Simulation summary

r2SCAN+rVV10 run on freestanding rutile-type TiO2 (P42/mnm) nanosheet with (110) faces and a thickness of 6 cation layers, 2×1 cell, bare, doped with 1 Sr for Ti and 1 O vacancy per 38 Å² cell, dopants in the middle layers (remark: not checked against measurements) finished: average bond-vector distortion on doping, cation layer 1 from the surface, two-face average = 0.03 Å, average bond-vector distortion on doping, cation layer 2 from the surface, two-face average = 0.09 Å, average bond-vector distortion on doping, cation layer 3 from the surface, two-face average = 0.68 Å
r2SCAN+rVV10 run on polar o-phase (Pca21) ZrO2 (111) film with 6 layers of metal ions and vacuum on both sides, polar axis c, with 1 × (OH⁻ added on the positive face and H⁺ added on the negative face), doped with 2 Y for Zr and 1 O vacancy per 46 Å² cell, dopants in the middle layers (remark: not checked against measurements) finished: average bond-vector distortion on doping, cation layer 1 counted from the P⁺ face = 0.03 Å, average bond-vector distortion on doping, cation layer 2 counted from the P⁺ face = 0.14 Å, average bond-vector distortion on doping, cation layer 3 counted from the P⁺ face = 0.62 Å, average bond-vector distortion on doping, cation layer 4 counted from the P⁺ face = 0.49 Å, average bond-vector distortion on doping, cation layer 5 counted from the P⁺ face = 0.24 Å, average bond-vector distortion on doping, cation layer 6 counted from the P⁺ face = 0.11 Å
r2SCAN+rVV10 run on isolated slab with 6 metal-atom layers built from bulk antipolar Pbca HfO2 in the (001) orientation, indexed on a 10.0 × 5.2 × 5.0 Å cell, bare, doped with 2 Gd for Hf and 1 O vacancy per 52 Å² cell, dopants in the middle layers (remark: not checked against measurements) finished: average bond-vector distortion on doping, cation layer 1 from the surface, two-face average = 0.18 Å, average bond-vector distortion on doping, cation layer 2 from the surface, two-face average = 0.21 Å, average bond-vector distortion on doping, cation layer 3 from the surface, two-face average = 0.30 Å
r2SCAN+rVV10 run on free-standing Hf0.5Zr0.5O2 slab (parent phase: tetragonal P42/nmc, orientation: (101), cation layers: 6), indexed on a 3.6 × 3.6 × 5.2 Å cell, Hf and Zr in alternate planes, bare, doped with 2 Sm for Hf and 1 O vacancy per 45 Å² cell, dopants in the outermost cation layer (remark: not checked against measurements; the doped film is only metastable) finished: dopant-induced mean bond-vector change of cation layer 1 (layers counted from the face near the dopants) = 0.42 Å, dopant-induced mean bond-vector change of cation layer 2 (layers counted from the face near the dopants) = 0.43 Å, dopant-induced mean bond-vector change of cation layer 3 (layers counted from the face near the dopants) = 0.10 Å, dopant-induced mean bond-vector change of cation layer 4 (layers counted from the face near the dopants) = 0.03 Å, dopant-induced mean bond-vector change of cation layer 5 (layers counted from the face near the dopants) = 0.01 Å, dopant-induced mean bond-vector change of cation layer 6 (layers counted from the face near the dopants) = 0.02 Å
r2SCAN+rVV10 run on polar o-phase (Pca21) Hf0.5Zr0.5O2 (001) film with 6 layers of metal ions and vacuum on both sides, polar axis c, Hf and Zr in alternate planes, 1×2 cell, with 2 × (OH⁻ added on the positive face and H⁺ added on the negative face), doped with 1 Ba for Hf and 1 O vacancy per 53 Å² cell, dopants in the outermost cation layer at the polarization's positive face (remark: not checked against measurements; includes a lasting rearrangement of the host) finished: average bond-vector distortion on doping, cation layer 1 counted from the P⁺ face = 0.67 Å, average bond-vector distortion on doping, cation layer 2 counted from the P⁺ face = 0.22 Å, average bond-vector distortion on doping, cation layer 3 counted from the P⁺ face = 0.07 Å, average bond-vector distortion on doping, cation layer 4 counted from the P⁺ face = 0.03 Å, average bond-vector distortion on doping, cation layer 5 counted from the P⁺ face = 0.01 Å, average bond-vector distortion on doping, cation layer 6 counted from the P⁺ face = 0.00 Å
r2SCAN+rVV10 run on free-standing wurtzite (P6_3mc) ZnO(10-10) slab with 6 cation layers, 2×1 cell, bare, doped with 2 N for O and 1 O vacancy per 34 Å² cell, dopants in the second cation layer (remark: not checked against measurements) finished: dopant-induced mean bond-vector change of cation layer 1 (layers counted from the face near the dopants) = 0.48 Å, dopant-induced mean bond-vector change of cation layer 2 (layers counted from the face near the dopants) = 0.81 Å, dopant-induced mean bond-vector change of cation layer 3 (layers counted from the face near the dopants) = 0.07 Å, dopant-induced mean bond-vector change of cation layer 4 (layers counted from the face near the dopants) = 0.02 Å, dopant-induced mean bond-vector change of cation layer 5 (layers counted from the face near the dopants) = 0.01 Å, dopant-induced mean bond-vector change of cation layer 6 (layers counted from the face near the dopants) = 0.00 Å
r2SCAN+rVV10 run on polar o-phase (Pca21) HfO2 (111) film with 6 layers of metal ions and vacuum on both sides, polar axis c, with 1 × (OH⁻ added on the positive face and H⁺ added on the negative face), doped with 1 La for Hf and 1 interstitial H per 45 Å² cell, dopants in the outermost cation layer at the polarization's negative face (remark: not checked against measurements) finished: average bond-vector distortion on doping, cation layer 1 counted from the P⁺ face = 0.00 Å, average bond-vector distortion on doping, cation layer 2 counted from the P⁺ face = 0.00 Å, average bond-vector distortion on doping, cation layer 3 counted from the P⁺ face = 0.01 Å, average bond-vector distortion on doping, cation layer 4 counted from the P⁺ face = 0.02 Å, average bond-vector distortion on doping, cation layer 5 counted from the P⁺ face = 0.06 Å, average bond-vector distortion on doping, cation layer 6 counted from the P⁺ face = 0.27 Å
r2SCAN+rVV10 run on polar o-phase (Pca21) ZrO2 (111) film with 6 layers of metal ions and vacuum on both sides, polar axis c, with 1 × (OH⁻ added on the positive face and H⁺ added on the negative face), doped with 2 N for O and 1 O vacancy per 46 Å² cell, dopants in the outermost cation layer at the polarization's negative face (remark: not checked against measurements; includes a lasting rearrangement of the host) finished: average bond-vector distortion on doping, cation layer 1 counted from the P⁺ face = 0.01 Å, average bond-vector distortion on doping, cation layer 2 counted from the P⁺ face = 0.01 Å, average bond-vector distortion on doping, cation layer 3 counted from the P⁺ face = 0.01 Å, average bond-vector distortion on doping, cation layer 4 counted from the P⁺ face = 0.02 Å, average bond-vector distortion on doping, cation layer 5 counted from the P⁺ face = 0.10 Å, average bond-vector distortion on doping, cation layer 6 counted from the P⁺ face = 0.55 Å
r2SCAN+rVV10 run on a free-standing (001) film of 6 cation layers cut from monoclinic (P21/c) Hf0.5Zr0.5O2, Hf and Zr in alternate planes, 2×1 cell, bare, doped with 2 Sc for Hf and 1 O vacancy per 53 Å² cell, dopants in the outermost cation layer at the face with the lower vacuum level before doping (remark: not checked against measurements) finished: mean Δ bond vector, doped vs undoped, cation layer 1 from the face with the higher undoped vacuum level = 0.01 Å, mean Δ bond vector, doped vs undoped, cation layer 2 from the face with the higher undoped vacuum level = 0.01 Å, mean Δ bond vector, doped vs undoped, cation layer 3 from the face with the higher undoped vacuum level = 0.02 Å, mean Δ bond vector, doped vs undoped, cation layer 4 from the face with the higher undoped vacuum level = 0.04 Å, mean Δ bond vector, doped vs undoped, cation layer 5 from the face with the higher undoped vacuum level = 0.12 Å, mean Δ bond vector, doped vs undoped, cation layer 6 from the face with the higher undoped vacuum level = 0.59 Å
r2SCAN+rVV10 run on free-standing Hf0.5Zr0.5O2 slab (parent phase: tetragonal P42/nmc, orientation: (101), cation layers: 6), indexed on a 3.6 × 3.6 × 5.2 Å cell, Hf and Zr in alternate planes, bare, doped with 2 La for Hf and 1 O vacancy per 45 Å² cell, dopants in the outermost cation layer (remark: not checked against measurements; the doped film is only metastable) finished: dopant-induced mean bond-vector change of cation layer 1 (layers counted from the face near the dopants) = 0.45 Å, dopant-induced mean bond-vector change of cation layer 2 (layers counted from the face near the dopants) = 0.43 Å, dopant-induced mean bond-vector change of cation layer 3 (layers counted from the face near the dopants) = 0.10 Å, dopant-induced mean bond-vector change of cation layer 4 (layers counted from the face near the dopants) = 0.03 Å, dopant-induced mean bond-vector change of cation layer 5 (layers counted from the face near the dopants) = 0.01 Å, dopant-induced mean bond-vector change of cation layer 6 (layers counted from the face near the dopants) = 0.01 Å
r2SCAN+rVV10 run on free-standing HfO2 slab (parent phase: tetragonal P42/nmc, orientation: (101), cation layers: 6), indexed on a 3.6 × 3.6 × 5.2 Å cell, bare, doped with 1 Ce for Hf per 45 Å² cell, dopants in the middle layers (remark: not checked against measurements) finished: average bond-vector distortion on doping, cation layer 1 from the surface, two-face average = 0.06 Å, average bond-vector distortion on doping, cation layer 2 from the surface, two-face average = 0.07 Å, average bond-vector distortion on doping, cation layer 3 from the surface, two-face average = 0.10 Å
r2SCAN+rVV10 run on polar o-phase (Pca21) HfO2 (100) film with 6 layers of metal ions and vacuum on both sides, polar axis c, 1×2 cell, bare, doped with 2 Sc for Hf and 1 O vacancy per 51 Å² cell, dopants in the second cation layer (remark: not checked against measurements) finished: dopant-induced mean bond-vector change of cation layer 1 (layers counted from the face near the dopants) = 0.43 Å, dopant-induced mean bond-vector change of cation layer 2 (layers counted from the face near the dopants) = 0.36 Å, dopant-induced mean bond-vector change of cation layer 3 (layers counted from the face near the dopants) = 0.08 Å, dopant-induced mean bond-vector change of cation layer 4 (layers counted from the face near the dopants) = 0.02 Å, dopant-induced mean bond-vector change of cation layer 5 (layers counted from the face near the dopants) = 0.01 Å, dopant-induced mean bond-vector change of cation layer 6 (layers counted from the face near the dopants) = 0.01 Å